First-principles data

BaCu2O2 [I41/amd, tetragonal], substitutional Cd impurity at the Cu site, sublattice concentration 1/12 by r2SCAN+D4 => total magnetic moment per cell 1 Bohr magnetons, max. atomic spin moment m_s 0.120 Bohr magnetons
Hf2GeSiO8 [C2, monoclinic], substitutional La impurity at the Hf site (site 1 of 2), sublattice concentration 1/4 by AM05 => total magnetic moment per cell 0.989 Bohr magnetons, max. atomic spin moment m_s 0.184 Bohr magnetons
GaAl3PAs3 [Amm2, orthorhombic], neutral antisite Ga on the P sublattice, 64-site supercell by PBEsol (remark: doubtful: the moment doesn't fit the electron count, so bands are partly filled on this k-mesh) => total magnetic moment per cell 1.592 Bohr magnetons, max. atomic spin moment m_s 0.205 Bohr magnetons
LiH3O2 [C2/m, monoclinic], substitutional P impurity at the O site (3-fold site), sublattice concentration 1/16 by MS2 => total magnetic moment per cell 1 Bohr magnetons, max. atomic spin moment m_s 0.363 Bohr magnetons
Pb3TiSn2O9 [P3m1, trigonal], neutral Sn monovacancy (site 1 of 2), 30-site supercell by PBEsol+SOC (remark: doubtful: the moment doesn't fit the electron count, so bands are partly filled on this k-mesh) => total magnetic moment per cell 2.509 Bohr magnetons, max. atomic spin moment m_s 0.663 Bohr magnetons, maximum on-site orbital magnetic moment (absolute value) 0.004 Bohr magnetons
InAl3B2As6 [P1, triclinic], substitutional Si impurity at the B site (site 1 of 2), sublattice concentration 1/4 by MS1 (remark: doubtful) => total magnetic moment per cell 0.328 Bohr magnetons, max. atomic spin moment m_s 0.052 Bohr magnetons
PbN3Cl [P21/m, monoclinic], neutral N monovacancy (site 3 of 3), 40-site supercell by mBEEF => total magnetic moment per cell 1 Bohr magnetons, max. atomic spin moment m_s 0.271 Bohr magnetons
Rb2KNbO4 [I-42m, tetragonal], neutral K monovacancy, 40-site supercell by r2SCAN+D3(BJ) => total magnetic moment per cell 1 Bohr magnetons, max. atomic spin moment m_s 0.114 Bohr magnetons
orthorhombic perovskite strontium zirconate [Pnma, orthorhombic], substitutional P impurity at the O site (site 2 of 2), sublattice concentration 1/24 by PBEsol => total magnetic moment per cell 1 Bohr magnetons, max. atomic spin moment m_s 0.442 Bohr magnetons
Y2MnSe4 [I41/amd, tetragonal], substitutional Fe impurity at the Mn site, sublattice concentration 1/4 by HSE06 => total magnetic moment per cell 19 Bohr magnetons, max. atomic spin moment m_s 4.520 Bohr magnetons
Cs2MnCl6 [Fm-3m, cubic], neutral native Mn interstitial, 36-site supercell by PBEsol => total magnetic moment per cell 19 Bohr magnetons, max. atomic spin moment m_s 3.975 Bohr magnetons
Rb4Cl3Br [I4/mmm, tetragonal], substitutional S impurity at the Cl site (site 1 of 2), sublattice concentration 1/15 by MS1 => total magnetic moment per cell 1 Bohr magnetons
two-layer pseudowollastonite (CaSiO3) [C2/c], Cu substituting for Ca (site 2 of 2), 1 in 6 by r2SCAN => total magnetic moment per cell 1 Bohr magnetons, max. atomic spin moment m_s 0.722 Bohr magnetons
antiperovskite MgCo3C [Pm-3m, cubic], substitutional Li impurity at the Mg site, sublattice concentration 1/8 by r2SCAN+rVV10 (remark: doubtful) => total magnetic moment per cell 13.6 Bohr magnetons
AlAs (aluminum arsenide), substitutional Nb impurity at the Al site, sublattice concentration 1/27 by SOGGA11 => total magnetic moment per cell 1.991 Bohr magnetons, max. atomic spin moment m_s 0.939 Bohr magnetons
TiSn3S6Se2 [P3m1, trigonal], neutral S monovacancy (site 4 of 6), 36-site supercell by r2SCAN+rVV10 => total magnetic moment per cell 1.96 Bohr magnetons, max. atomic spin moment m_s 0.529 Bohr magnetons
Y2Sc4InN7 [R-3m, rhombohedral], substitutional Cd impurity at the Sc site (site 2 of 2), sublattice concentration 1/12 by PBEsol (remark: doubtful) => total magnetic moment per cell 0.293 Bohr magnetons, max. atomic spin moment m_s 0.025 Bohr magnetons
HfVO4 [P2/c], neutral O vacancy (4-fold site), 24-atom cell by r2SCAN => total magnetic moment per cell 4.057 Bohr magnetons, max. atomic spin moment m_s 1.075 Bohr magnetons
Na2MgH4Se2O10 [P-1, triclinic], substitutional Pb impurity at the Na site, sublattice concentration 1/4 by LDA => total magnetic moment per cell 1 Bohr magnetons, max. atomic spin moment m_s 0.389 Bohr magnetons
β-tellurium trioxide, substitutional Ir impurity at the Te site, sublattice concentration 1/8 by LDA => total magnetic moment per cell 2.996 Bohr magnetons, max. atomic spin moment m_s 1.218 Bohr magnetons
CaV2O5 [Pmmn], S substituting for O (next to 1 V), 1 in 20 by vdW-DF-cx (remark: not the ground state) => total magnetic moment per cell 8 Bohr magnetons, max. atomic spin moment m_s 1.045 Bohr magnetons
Sn2TiO4 [P42/mbc, tetragonal], substitutional Cu impurity at the Sn site, sublattice concentration 1/8 by DD-r2SCANH (remark: doubtful) => total magnetic moment per cell 0.000 Bohr magnetons, max. atomic spin moment m_s 0.268 Bohr magnetons
K3CrO8 [I-42m, tetragonal], substitutional Ba impurity at the K site (12-fold site), sublattice concentration 1/6 by r2SCAN => total magnetic moment per cell 3 Bohr magnetons, max. atomic spin moment m_s 1.521 Bohr magnetons
Na2NiFeF7 [Imma, orthorhombic], substitutional Ga impurity at the Ni site, sublattice concentration 1/4 by r2SCAN+rVV10 (remark: not the ground state) => total magnetic moment per cell 25 Bohr magnetons, max. atomic spin moment m_s 4.047 Bohr magnetons
scheelite-type BaWO4 [I41/a], neutral W vacancy, 24-atom cell by LDA => total magnetic moment per cell 6 Bohr magnetons, max. atomic spin moment m_s 1.471 Bohr magnetons
KBrF4 (potassium tetrafluorobromate) [I4/mcm, tetragonal], neutral native F interstitial, 24-site supercell by r2SCAN => total magnetic moment per cell 1 Bohr magnetons, max. atomic spin moment m_s 0.460 Bohr magnetons
PuOF (plutonium oxyfluoride) [P4/nmm, tetragonal], substitutional Cl impurity at the O site, sublattice concentration 1/8 by r2SCAN => total magnetic moment per cell 41 Bohr magnetons, max. atomic spin moment m_s 4.450 Bohr magnetons
Mo2VSe2Te4 [P3m1], neutral Se vacancy (site 2 of 2), 36-atom cell by rMS-RPBEl => total magnetic moment per cell 4.054 Bohr magnetons, max. atomic spin moment m_s 1.221 Bohr magnetons
MgTl2MnF6 [Fm-3m, cubic], substitutional S impurity at the F site, sublattice concentration 1/18 by PBEsol (remark: doubtful) => total magnetic moment per cell 14 Bohr magnetons
Ga6AlP3As4 [Cm, monoclinic], substitutional Ti impurity at the Ga site (site 3 of 6), sublattice concentration 1/18 by PBEsol => total magnetic moment per cell 1 Bohr magnetons, max. atomic spin moment m_s 0.698 Bohr magnetons
cubic boron arsenide [F-43m, cubic], substitutional Mn impurity at the B site, sublattice concentration 1/27 by r2SCAN => total magnetic moment per cell 4 Bohr magnetons, max. atomic spin moment m_s 3.533 Bohr magnetons
Hf2TiS5Se, substitutional Sb impurity at the Hf site (next to 6 S) in a sheet, x_Sb = 16.7% by TASK (remark: doubtful) => total magnetic moment per cell 0.500 Bohr magnetons, max. atomic spin moment m_s 0.090 Bohr magnetons